Simulation summary

Q: What does r2SCAN give for MgNaAgSnS₄ (I4̄) ([001] axis strained uniaxially by +2.4%)?
A: The energy relative to the unstrained cell is 0.831 meV/atom and the uniaxial stress, positive in tension is 0.471 GPa.

Q: What does r2SCAN give for Ba₂HfSe₄ (I4/mmm) (+1.5% biaxial (001) strain at constant perpendicular cell length)?
A: The energy relative to the unstrained cell is 5.421 meV/atom and the mean in-plane stress, positive in tension is 1.777 GPa.

Q: What does r2SCAN give for beta-Mg₂Si (-3.6% [001] uniaxial strain, lateral dimensions fixed)?
A: The energy relative to the unstrained cell is 11.62 meV/atom and the uniaxial stress, positive in tension is -5.020 GPa.

Task: estimate the PBEsol result for RbK₂LaBr₆ (R3) ((0001) plane strained biaxially by +0.5%).
Answer: energy relative to the unstrained cell 0.118 meV/atom and mean in-plane stress, positive in tension 0.093 GPa

Task: estimate the LDA result for ZnGaAlS₂O₂ (C2) ((001) plane strained biaxially by -1%).
Answer: energy relative to the unstrained cell 1.864 meV/atom and mean in-plane stress, positive in tension -1.921 GPa

Q: What does SevenNet-0 (machine-learned potential) give for Hf₃PbO₈ (Immm) ((001) plane strained biaxially by -1%)?
A: The energy relative to the unstrained cell is 3.696 meV/atom and the mean in-plane stress, positive in tension is -4.605 GPa.

Q: What does MACE-MPA-0 (machine-learned potential) give for V2AlC MAX phase (P63/mmc) (-1% biaxial strain in the (11-20) plane)?
A: The energy relative to the unstrained cell is 2.585 meV/atom and the mean in-plane stress, positive in tension is -3.459 GPa.

Q: What does LDA give for Hg₂SnSiAs₄ (I4̄) ((001) plane strained biaxially by +2%)?
A: The energy relative to the unstrained cell is 4.607 meV/atom and the mean in-plane stress, positive in tension is 1.436 GPa.